At the r²SCAN level, the (112) facet of Nb<sub>2</sub>Tc (I4/mmm, No. 139) shows a workfunction of 3.53 eV. At the an optimally tuned hybrid (PBE-based) level, BaO (P4<sub>2</sub>/mnm, No. 136) shows a tuned fraction of short-range exact exchange of 22.5 % and a quadratic spread of the Wannier function used to tune the functional of 2.16 Å². According to r²SCAN, YMn₃O₅ (#194) has a net magnetic moment μ of 0.00 μ_B/atom. At the r²SCAN level, LaCo<sub>2</sub>Al (Pmmn, No. 59) shows a maximum local moment m<sub>max</sub> of 1.67 Bohr magnetons, a volume magnetization μ<sub>0M</sub> of 0.47 T and an unsigned degree of spin polarisation at E<sub>F</sub> of 2 %. According to r2SCAN+rVV10, La2Mg2Te5 (Pm) has a ΔE<sub>f</sub> of -1.47 eV/atom. At the r²SCAN level, TcMn<sub>6</sub>Os (Amm2, No. 38) shows a ΔE<sub>f</sub> of -0.04 eV/atom. At the r2SCAN+rVV10 level, Pb6Se5 (C2/m) shows a calculated density of 8.28 g cm⁻³, an energy above the lowest-energy combination of other phases of 110 meV/atom, an E<sub>coh</sub> per atom of 3.42 eV/atom and a Fermi-level density of states of 0.08 per eV per atom. According to r²SCAN, ordered Mg<sub>0.8</sub>Hg<sub>0.2</sub>O (R-3m, No. 166) has a net magnetic moment μ of 0.00 μ_B/atom. At the r²SCAN level, MgCrC (Pbcm) shows an atomic volume of 11.8 A^3/atom. According to r2SCAN+rVV10, BiRu<sub>2</sub>O<sub>5</sub> (Pnma, No. 62) has a calculated density of 8.84 g cm⁻³, an energy above the lowest-energy combination of other phases of 46 meV/atom, an E<sub>coh</sub> per atom of 4.96 eV/atom and a Fermi-level density of states of 0.12 per eV per atom. At the HSE level, LiZn<sub>2</sub>ScS<sub>4</sub> (P-3m1, No. 164) shows a calculated smallest direct band-gap energy E<sub>g</sub>,dir of 3.51 eV. According to r²SCAN, Ca<sub>3</sub>N<sub>2</sub> (Pnma, No. 62) has an atomic volume of 16.1 A^3/atom. According to GGA-PBEsol, Co8Ge (I4/mmm) has a shear modulus G of 103 GPa and a Young's modulus (Y) of 269 GPa. At the r2SCAN+U level, Fe<sub>3</sub>TiO<sub>5</sub>F<sub>3</sub> (Pm, No. 6) shows a shear modulus G of 77 GPa and a Young's modulus (Y) of 199 GPa. At the r2SCAN+U level, Ti2WO6 (Pmn21) shows a net magnetic moment μ of 0.00 μ_B/atom. According to r²SCAN, ZrB8 (R-3m) has an atomic volume of 8.1 A^3/atom. According to r²SCAN, Zr2Ge (Fddd) has a shear modulus G of 89.3 GPa and a Young's modulus (Y) of 217 GPa. According to r2SCAN+rVV10, the (001) surface of Na2Cd3S6 (P-4m2) has a surface energy σ of 0.15 J m⁻². According to r2SCAN+rVV10, Zn3NiTe5 (P3) (no spin) has an atomic volume of 26.6 A^3/atom. At the r²SCAN level, Mn<sub>3</sub>RuSi (P4/nmm, No. 129) shows a ΔE<sub>f</sub> of -0.32 eV/atom. When MnFe2O4 (Fd-3m) is measured, the saturation moment per atom is 0.657 μB (spinel). At the r2SCAN+U+rVV10 level, spinel MnFe2O4 (Fd-3m) shows a net magnetic moment μ of 0.71 μ_B/atom. According to r2SCAN+U, RuV<sub>2</sub>O<sub>5</sub> (Pmn2<sub>1</sub>, No. 31) has a ΔE<sub>f</sub> of -2.03 eV/atom. At the r2SCAN+U+rVV10 level, InCrBr<sub>7</sub> (P-1, No. 2) shows a calculated density of 3.91 g cm⁻³ and an energy above the lowest-energy combination of other phases of 76 meV/atom. At the r2SCAN+U level, CaFeRuO<sub>4</sub> (P6<sub>3</sub>mc, No. 186) (remark: the magnetic order is undecided) shows a maximum local moment m<sub>max</sub> of 3.78 Bohr magnetons and a volume magnetization μ<sub>0M</sub> of 0.00 T.